Calculated properties

MoTa3 (Immm, No. 71) by DFT (PBEsol) => volume 17.0 Å³/atom